HgNiYSi2 in I-4m2 by HSE06 (remark: without LO-TO splitting) => highest optical phonon frequency at Γ 475 1/cm